DFT results

WC gives AgSb2Sn (P4mm) a DOS near E_F (about ±0.2 eV) of 0.549 states/eV per atom and a Fermi-surface average of v_F of 8.488 10⁵ m/s. DFT-LDA predicts that hexagonal MoAl3 (P6_3/mmc) has a DOS near E_F (about ±0.2 eV) of 0.716 states/eV per atom. r2SCAN meta-GGA gives Sb4GaNAs4 (I-4) a DOS near E_F (about ±0.2 eV) of 0.095 states/eV per atom. DFT-LDA predicts that 2H-NbSe2 (+1.5% [1-100]/[0001] shear strain) has a DOS near E_F (about ±0.2 eV) of 0.937 states/eV per atom, an E_strain of 0.062 meV per atom and a shear stress σ_s of 0.055 GPa. rMS-RPBEl gives tetragonal HfTiIn (P4/nmm) a DOS near E_F (about ±0.2 eV) of 0.898 states/eV per atom. HSE06+D3(BJ) gives monoclinic Mo2SeTe3 (Pm) (+1.5% uniaxial deformation along [100]) a DOS near E_F (about ±0.2 eV) of 0.205 states/eV per atom, an E_strain of 2.381 meV per atom and a σ_uniaxial (tensile > 0) of 2.223 GPa. r²SCAN+D3(BJ)-ATM predicts that orthorhombic CaAg3Si2 (Cmmm) (same cell size and shape as CaAg3Ga2) has a DOS near E_F (about ±0.2 eV) of 0.311 states/eV per atom. DFT-LDA predicts that trigonal Zr2SSeTe2 (P3m1) (ε_biax = -1% in the (0001) plane) has a DOS near E_F (about ±0.2 eV) of 0.278 states/eV per atom, an E_strain of 1.859 meV per atom and a ⟨σ_∥⟩ (tension positive) of -1.072 GPa. LDA (VWN) predicts that hexagonal SrPt3Ag2 (P6/mmm) has a DOS near E_F (about ±0.2 eV) of 0.368 states/eV per atom. HSE06 hybrid DFT gives cubic Fe7Pt (Im-3m) a DOS near E_F (about ±0.2 eV) of 0.512 states/eV per atom, a degree of spin polarisation around E_F of -56.47 % and a largest on-site spin moment of 3.144 μ_B. AM05 predicts that ScNiZn4 (P-6m2) has a DOS near E_F (about ±0.2 eV) of 0.513 states/eV per atom. DFT (PBEsol) predicts that rhombohedral Al4BNAs4 (R3m) (same cell size and shape as Al4BNP4) has a DOS near E_F (about ±0.2 eV) of 0.078 states/eV per atom. DFT (PBEsol) predicts that orthorhombic WAlO4 (Cmmm) (ε_biax = +2.4% in the (010) plane) has a DOS near E_F (about ±0.2 eV) of 0.229 states/eV per atom, an E_strain of 20.12 meV per atom and a ⟨σ_∥⟩ (tension positive) of 12.83 GPa. WC gives Cu3Au-type ZrPt3 a DOS near E_F (about ±0.2 eV) of 0.172 states/eV per atom and a Fermi-surface average of v_F of 3.722 10⁵ m/s. TASK gives NbRu2 (I4/mmm) (on the lattice of MoRu2) a DOS near E_F (about ±0.2 eV) of 0.808 states/eV per atom and a Fermi-surface average of v_F of 4.523 10⁵ m/s. r²SCAN+rVV10 gives tetragonal YGaAl2 (P4/mmm) a DOS near E_F (about ±0.2 eV) of 0.359 states/eV per atom.